An ordered monolayer of the thiol C11H25NS (R-SH → RS* + H*, R = 11-aminoundecyl, H* on a surface anion) on pristine (111) face of Cu2O (3.23 molecules per nm², 1 per cell) was studied in rev-vdW-DF2 (remark: this kind of calculation missed its lab check; a non-stoichiometric surface may be more stable; includes a rearrangement of the surface), where its ML thickness (top atom of uncoated substrate to top atom of film, leaving out H) equals 10.9 Å. An ordered monolayer of the alkene C14H25F3 (Si-H* + R-CH=CH2 → Si-CH2CH2R*, R = 12,12,12-trifluorododecyl) on (100)-oriented silicon (2x1 reconstruction, each dimer atom passivated by one hydrogen atom) (3.38 molecules per nm², 2 per cell) was studied in rev-vdW-DF2 (remark: this kind of calculation missed its lab check), where its ML thickness (top atom of uncoated substrate to top atom of film, leaving out H) equals 13.3 Å. An ordered monolayer of the phosphonic acid C6H7O3P (R-PO(OH)2 → RPO3* + H2, R = phenyl) on bare Cu(100) (3.94 molecules per nm², 2 per cell) was studied in rev-vdW-DF2 (remark: this kind of calculation missed its lab check), where its ML thickness (top atom of uncoated substrate to top atom of film, leaving out H) equals 6.8 Å. Within rev-vdW-DF2, an ordered monolayer of the thiol C12H23F3S (R-SH → RS* + ½ H2, R = 12,12,12-trifluorododecyl) on bare Ru(0001) substrate (3.17 molecules per nm², 1 per cell) (remark: this kind of calculation missed its lab check) is found to have a ML thickness (top atom of uncoated substrate to top atom of film, leaving out H) of 11.5 Å. Within rev-vdW-DF2, an ordered monolayer of the carboxylic acid C3H6O2 (R-COOH → RCOO* + H*, R = ethyl, H* on a surface anion) on (001) face of bare monoclinic HfO2 (3.79 molecules per nm², 1 per cell) (remark: this kind of calculation missed its lab check; includes a rearrangement of the surface) is found to have a ML thickness (top atom of uncoated substrate to top atom of film, leaving out H) of 3.1 Å. An ordered monolayer of the thiol C6H6S (R-SH → RS* + H*, R = phenyl, H* on a surface anion) on bare anatase TiO2(101) (5.17 molecules per nm², 2 per cell) was studied in rev-vdW-DF2 (remark: this kind of calculation missed its lab check), where its ML thickness (top atom of uncoated substrate to top atom of film, leaving out H) equals 5.8 Å. Within rev-vdW-DF2, an ordered monolayer of the phosphonic acid C10H6F17O3P (R-PO(OH)2 → RPO3H* + ½ H2, R = 1H,1H,2H,2H-perfluorodecyl) on pristine (100) face of TiN (3.2 molecules per nm², 2 per cell) (remark: this kind of calculation missed its lab check) is found to have a ML thickness (top atom of uncoated substrate to top atom of film, leaving out H) of 14.3 Å. Within rev-vdW-DF2, an ordered monolayer of the phosphonic acid C12H27O3P (R-PO(OH)2 → RPO3H* + ½ H2, R = dodecyl) on bare W(110) substrate (4.72 molecules per nm², 1 per cell) (remark: this kind of calculation missed its lab check) is found to have a ML thickness (top atom of uncoated substrate to top atom of film, leaving out H) of 15.9 Å. An ordered monolayer of the carboxylic acid C9H18O2 (R-COOH → RCOO* + H*, R = octyl, H* on a surface anion) on bare monoclinic ZrO2(-111) (2.25 molecules per nm², 1 per cell) was studied in rev-vdW-DF2 (remark: this kind of calculation missed its lab check), where its ML thickness (top atom of uncoated substrate to top atom of film, leaving out H) equals 4.6 Å. An ordered monolayer of the carboxylic acid C5H10O2 (R-COOH → RCOO* + ½ H2, R = butyl) on bare Ag(111) (4.63 molecules per nm², 1 per cell) was studied in rev-vdW-DF2 (remark: this kind of calculation missed its lab check), where its ML thickness (top atom of uncoated substrate to top atom of film, leaving out H) equals 6.8 Å. An ordered monolayer of the thiol C12H10S (R-SH → RS* + H*, R = biphenyl-4-yl, H* on a surface anion) on α-Al2O3 (surface orientation (0001), no adsorbates) (2.56 molecules per nm², 1 per cell) was studied in rev-vdW-DF2 (remark: this kind of calculation missed its lab check), where its ML thickness (top atom of uncoated substrate to top atom of film, leaving out H) equals 6.3 Å. An ordered monolayer of the amine C6H7N (R-NH2 → RNH2*, R = phenyl) on (001) face of bare monoclinic WO3 (1.84 molecules per nm², 1 per cell) was studied in rev-vdW-DF2 (remark: this kind of calculation missed its lab check), where its ML thickness (top atom of uncoated substrate to top atom of film, leaving out H) equals 2.8 Å. Within rev-vdW-DF2, an ordered monolayer of the silanetriol C18H40O3Si (O-H* + R-Si(OH)3 → O-Si(OH)2R* + H2O, R = octadecyl) on 4H-SiC(0001), with one OH on each top Si atom (4.88 molecules per nm², 2 per cell) (remark: this kind of calculation missed its lab check; on the hexagonally stacked one of this polytype's two terraces; the silanes aren't cross-linked) is found to have a ML thickness (top atom of uncoated substrate to top atom of film, leaving out H) of 22.3 Å. An ordered monolayer of the thiol C18H38S (R-SH → RS* + ½ H2, R = octadecyl) on bare Ir(111) substrate (3.93 molecules per nm², 1 per cell) was studied in rev-vdW-DF2 (remark: this kind of calculation missed its lab check), where its ML thickness (top atom of uncoated substrate to top atom of film, leaving out H) equals 17.7 Å. An ordered monolayer of the thiol C12H26S (R-SH → RS* + H*, R = dodecyl, H* on a surface anion) on bare rutile SnO2(110) (2.33 molecules per nm², 1 per cell) was studied in rev-vdW-DF2 (remark: this kind of calculation missed its lab check; sensitive to the slab's thickness), where its ML thickness (top atom of uncoated substrate to top atom of film, leaving out H) equals 7.3 Å. An ordered monolayer of the silanetriol C7H10O3Si (O-H* + R-Si(OH)3 → O-Si(OH)2R* + H2O, R = benzyl) on α-cristobalite SiO2(101) surface with 4.9 single silanol groups per nm² (4.9 molecules per nm², 2 per cell) was studied in rev-vdW-DF2 (remark: this kind of calculation missed its lab check; the silanes aren't cross-linked), where its ML thickness (top atom of uncoated substrate to top atom of film, leaving out H) equals 6.8 Å.